DFT results

RPBE predicts that InAs in F-43m (in biaxial tension in (111), equal strains in the plane, free along its normal) has an average in-plane true stress at 0.8% biaxial strain of 0.75 GPa, an average in-plane true stress at 2% biaxial strain of 1.78 GPa, an average in-plane true stress at 4% biaxial strain of 3.28 GPa, an average in-plane true stress at 6% biaxial strain of 4.49 GPa, an average in-plane true stress at 8% biaxial strain of 5.45 GPa and an average in-plane true stress at 10% biaxial strain of 6.18 GPa.
RPBE gives SiC in F-43m (in biaxial tension in (100), equal strains in the plane, free along its normal) an average in-plane true stress at 0.8% biaxial strain of 3.26 GPa, an average in-plane true stress at 2% biaxial strain of 7.83 GPa, an average in-plane true stress at 4% biaxial strain of 14.7 GPa, an average in-plane true stress at 6% biaxial strain of 20.6 GPa, an average in-plane true stress at 8% biaxial strain of 25.9 GPa and an average in-plane true stress at 10% biaxial strain of 30.5 GPa.
r2SCAN predicts that rhombohedral LiTaO₃ in R3c (LiNbO₃ prototype, isotropic in-plane tensile strain in (0001), out-of-plane dimension relaxed) (remark: past the first instability in r2SCAN) has an average in-plane true stress at 8% biaxial strain of 12.7 GPa and an average in-plane true stress at 10% biaxial strain of 13.2 GPa.
r2SCAN gives cubic Ru in Fm3̄m ((111) biaxial tension, equal in-plane strains, zero out-of-plane normal stress) (remark: run without spin, though a magnetic state lies lower at the highest stress; past the first instability in r2SCAN) an average in-plane true stress at 15% biaxial strain of 43.6 GPa and an average in-plane true stress at 16% biaxial strain of 42.0 GPa.